First-principles data

TS1 (In(OH)2(H2O)-NHIn(OH)2(H2O) + HCl, In–N cleavage, InN cluster model, aq.), 3 further explicit waters, etchant at 1 mol/L, its parts already together, a path on which the metal first binds the new group; at this point: In-Cl forms / B3LYP-D4/C-PCM / In-N distance (bond to the leaving group) 2.166 Å / magnitude of the imaginary frequency 62 cm-1 / In-Cl distance (forming bond) 3.187 Å / angle between the forming bond and the bond to the leaving group 74 degrees